Calculated properties

r2SCAN ΔSCF on r2SCAN+rVV10 geometries gives a C atom (in C2H8NOSi; bonded to 3 H and N; one of 2 alike) of the adsorbed product of the step O-SiH(NMe2)2* + H2O → O-SiH(NMe2)(OH)* + HNMe2 (earlier: SiH(NMe2)3 binds at O-H and loses NMe2 as HNMe2) on α-cristobalite SiO2(101) surface with 4.9 single silanol groups per nm² (coverage 0.61 per nm²) (remark: its lab check passed, but had no case like this; the product may have lower forms) a core-level C 1s binding energy (from the vacuum level of the adsorbate-free surface, calibrated to one measured line) of 291.29 eV.

r2SCAN ΔSCF on r2SCAN+rVV10 geometries predicts that a C atom (bonded to 2 H and 2 C; C-C 1.52 Å; one of 3 alike) of intact adsorbed HexSH on Mo(110) surface with a 1/2 ML (2×1) oxygen overlayer in threefold sites (coverage 0.89 per nm²) (remark: its lab check passed, but had no case like this; at best metastable, as a reacted form is lower; the hole is probably overscreened in this small cell) has a core-level C 1s binding energy (from the Fermi level, calibrated to one measured line) of 284.58 eV.

r2SCAN ΔSCF on r2SCAN+rVV10 geometries predicts that a C atom (in C3H9Si; bonded to 3 H and Si; one of 3 alike) of the adsorbed product of the step SiMe3Cl → SiMe3* + Cl* on bare monoclinic-phase HfO2 (-111) substrate (coverage 0.76 per nm²) (remark: its lab check passed, but had no case like this; the product may have lower forms) has a core-level C 1s binding energy (from the vacuum level of the adsorbate-free surface, calibrated to one measured line) of 289.08 eV.

RPBE ΔSCF on r2SCAN+rVV10 geometries gives a C atom (bonded to H, O and 2 C) of intact adsorbed iPrOH on bare Ru(0001) (coverage 0.99 per nm²) a core-level C 1s binding energy (from the Fermi level, calibrated to one measured line) of 286.23 eV.

HSE06 ΔSCF on r2SCAN+rVV10 geometries gives a C atom (bonded to 3 C) of intact adsorbed benzaldehyde on a-Al2O3 (7.2 OH/nm²) (coverage 0.90 per nm²) (remark: its lab check passed, but had no case like this; one small patch, and a learned potential made the glass; the surface is metastable, as it has a lower form; less sure, as electrons probably drifted into a level that the hole pulls down) a core-level C 1s binding energy (from the vacuum level of the adsorbate-free surface, calibrated to one measured line) of 291.00 eV.

PBEsol ΔSCF on r2SCAN+rVV10 geometries predicts that a C atom (bonded to 3 H and N; one of 2 alike) of intact adsorbed SiMe3(NMe2) on pristine Rh(111) (coverage 1.01 per nm²) (remark: its lab check passed, but had no case like this) has a core-level C 1s binding energy (from the Fermi level, calibrated to one measured line) of 285.24 eV.